Simulation summary

ordered Ge0.1Si0.9 [Imm2]
functional: PBEsol
remark: doubtful
average electron effective mass: 0.27 m0

Mn3CoNi2 [P4/mmm]
functional: PET-OMat-S (machine-learned potential)
cell volume per atom: 12.2 Å³ per atom